Task: estimate the DFT (PBEsol) result for ordered GaP₀.₅Sb₀.₂₅As₀.₂₅ in #82.
Answer: calculated widest DOS gap near the Fermi level E_F 0.682 eV and calculated highest occupied to lowest unoccupied eigenvalue gap 0.682 eV

Q: What does r²SCAN+rVV10 give for a neutral Te-site vacancy (V_Te) in ordered Sn₀.₅Ge₀.₅S₀.₅Te₀.₅ in #160 (28-atom cell) (remark: doubtful: the k-points may have missed a band edge, or a crossing of bands)?
A: The calculated widest DOS gap near the Fermi level E_F is 0.535 eV.